Computed values

| formula | symmetry | theory | net magnetic moment μ [μ_B/atom] |
|---|---|---|---|
| Ti2WCo | No. 65 | r²SCAN | 0.08 |